Crystal; Symmetry; Case; Theory; Remark; Result
Sr₃Au₂Ge₂ (001) surface; C2/m; 14.5 Å thick layer; optPBE-vdW; doubtful: it includes the strain energy of another functional's geometry; surface energy γ 0.83 J/m²
Hf3TiAu4; Fmm2; -; MACE-MPA-0 (machine-learned potential); doubtful: the cell and its end members may not have kept one structure; mixing energy relative to TiAu and HfAu in the Pmma structure 4.891 meV atom⁻¹
Ruddlesden-Popper Ba₂SnO₄; -; -; DD-RSH-CAM; -; "calculated widest band gap in the vicinity of the Fermi level 5.870 eV; calculated ε(lowest unoccupied) − ε(highest occupied) 5.870 eV"
MgAg₈Sn₂; P1̄; -; r2SCAN meta-GGA; -; mean density of states in a window of roughly ±0.4 eV centred on EF 0.272 states/eV per atom
LaCrCl₅F; I4mm; -; HSE06 hybrid DFT; doubtful; hole effective mass mh* harmonically averaged over directions 1.462 m₀
MgCdZn₂O₄; Pm; N replacing O (NO) (next to 2 Cd, 1 Mg and 1 Zn), 6.25% N-doped; HSE06@PBE; -; "calculated widest band gap in the vicinity of the Fermi level 1.800 eV; calculated ε(lowest unoccupied) − ε(highest occupied) 1.800 eV; total spin magnetic moment of the cell 1 μB; maximum spin magnetic moment on a single atom 0.232 μB"
Pb₃CdSn₃Te₇; P1; neutral Te on the Sn site (TeSn) (site 3 of 3), 28-site supercell; HSE06 hybrid DFT; -; "calculated widest band gap in the vicinity of the Fermi level 0.583 eV; calculated ε(lowest unoccupied) − ε(highest occupied) 0.583 eV"
LaPt₂Zn₄ (100) surface; P4₂/mnm; 11.3 Å thick layer; TM; doubtful; mean density of states in a window of roughly ±0.2 eV centred on EF 0.599 states/eV per atom